According to r2SCAN + SOC, monoclinic CaCuScTe3 (calcium copper scandium telluride) (#11) (remark: The undoped crystal's own electrons and holes change the coefficient by 10 μV/K or more up to 10¹⁸ per cm³ at 300 K, up to 10¹⁹ at 600 K and up to 10²⁰ at 900 K, and the second set's often at heavier doping and lower temperature too. Those values, of which some even have their sign reversed, hang on the gap, and on giving electrons and holes the same relaxation time. r2SCAN usually makes a gap too narrow. HSE06 gives these bands a gap of 0.70 eV) has a undoped carriers of each sign (300 K) of 8.8e+16 per cm³, a undoped carriers of each sign (600 K) of 3.6e+18 per cm³ and a undoped carriers of each sign (900 K) of 1.6e+19 per cm³.